Calculated properties

- amorphous HfO2 with 6.7 OH/nm², reaction [C8H17S]* + HfCp(NMe2)3 → NMe2* + [C8H17S]Hf(C5H5)(NMe2)2 (HfCp(NMe2)3 = (cyclopentadienyl)tris(dimethylamido)hafnium) at a full inhibitor layer of 1-octanethiol (bound by OctSH + OH* → C8H17S* + H2O; 4.2 per nm²), at a gas pressure of 10 Pa, in a 1.19 nm² simulation cell: transition-state theory on rev-vdW-DF2//r²SCAN+rVV10 (remark: not checked against measurements; from a constrained structure, not a true saddle; one patch of a glass that a learned potential made; the final products' energy is unknown; with estimated vibrations) log10(net TOF / s⁻¹) at 150 °C, without competing reactions -54.9, log10(net TOF / s⁻¹) at 250 °C, without competing reactions -45.7, log10(net TOF / s⁻¹) at 350 °C, without competing reactions -39.5
- W(110) (clean surface), MoCl5 adsorbed on a full inhibitor layer of aniline (bound by aniline → C6H6N* + ½ H2; 2.7 per nm²), less one molecule per cell,, 1.48 nm² of surface per supercell: rev-vdW-DF2//r²SCAN+rVV10 (remark: not checked against measurements) molecular adsorption energy (negative if bound) -4.66 eV
- bare Cu(111), reaction Ru(EtCp)2 → C14H17Ru* + H* (by C-H scission; Ru(EtCp)2 = bis(ethylcyclopentadienyl)ruthenium) at a full inhibitor layer of butyltrihydroxysilane (bound by Si(nBu)(OH)3 → SiC4H11O3* + ½ H2; 5.4 per nm²), 1.48 nm² cell: rev-vdW-DF2//r²SCAN+rVV10 (remark: not checked against measurements; a surface atom is drawn up, over an unknown barrier; from a constrained structure, not a true saddle; the reference layer relaxed to a lower form) ETS relative to the separated reactants 3.49 eV, energy barrier with respect to the adsorbed state 3.94 eV, transition-state energy difference between the inhibited and uninhibited surfaces (inhibited − uninhibited, each at its best site) 3.15 eV
- Ru(10-10) (clean surface), reaction Ru(EtCp)2 → Ru(EtCp)* + EtCp* (Ru(EtCp)2 = bis(ethylcyclopentadienyl)ruthenium) at a full inhibitor layer of aniline (bound by aniline → C6H6N* + ½ H2; 3.3 per nm²), at a gas pressure of 10 Pa, in a 0.92 nm² simulation cell: transition-state theory on r²SCAN+rVV10 (remark: not checked against measurements; crowded by its periodic images; from a constrained structure, not a true saddle; r2SCAN+rVV10's magnetism here may be an artefact; the final products' energy is unknown; the inhibitors move aside, over an unknown barrier; with estimated vibrations) log10(net TOF / s⁻¹) at 150 °C, without competing reactions -55.7, log10(net TOF / s⁻¹) at 250 °C, without competing reactions -45.3, log10(net TOF / s⁻¹) at 350 °C, without competing reactions -38.1
- clean TiN (100) facet, reaction [C6H5O3P]H* + Ru(EtCp)2 → [C6H5O3P]Ru(EtCp)* + EtCpH (Ru(EtCp)2 = bis(ethylcyclopentadienyl)ruthenium) at a full inhibitor layer of phenylphosphonic acid (bound by PhPO3H2 → PC6H6O3* + ½ H2; 4.5 per nm²), less one molecule per cell,, 1.78 nm² of surface per supercell: r²SCAN+rVV10 (remark: not checked against measurements) ΔE, separated reactants → adsorbed products 2.02 eV, overall reaction energy, separated reactants to separated products 2.59 eV
- (101) face of α-cristobalite (SiO2) bearing 4.9 NH2 groups per square nanometer, MoOCl4 adsorbed, 1.63 nm² of surface per supercell: HSE06-D3(BJ)//r²SCAN+rVV10 (remark: not checked against measurements; the slab has a lower form; the surface is metastable, as it has a lower form) molecular adsorption energy (negative if bound) -1.37 eV